Computed values

[r2SCAN with HSE06 band edges] monoclinic hafnium zirconate (P2_1, No. 4), As(O), site 2a: 0.43 0.14 0.37 (remark: further charges may be stable): photoluminescence linewidth at 300 K for recombination of a valence-band hole with the defect in charge state -1 = 0.60 eV
[r2SCAN with HSE06 band edges] monoclinic Zr(PO4)F (C2/c, No. 15), Vac(O), Wyckoff position 8f (0.16, 0.01, 0.41): photoluminescence linewidth at 300 K for recombination of a valence-band hole with the defect in charge state -1 = 0.73 eV
[r2SCAN with HSE06 band edges] rhombohedral Ba2Zr7O16 (R-3, No. 148), O(i) (remark: further charges may be stable): photoluminescence linewidth at 300 K for recombination of a conduction-band electron with the defect in charge state -1 = 0.76 eV
[r2SCAN with HSE06 band edges] ilmenite-type magnesium metastannate, Mn(Sn): photoluminescence linewidth at 300 K for recombination of a conduction-band electron with the defect in charge state +1 = 0.58 eV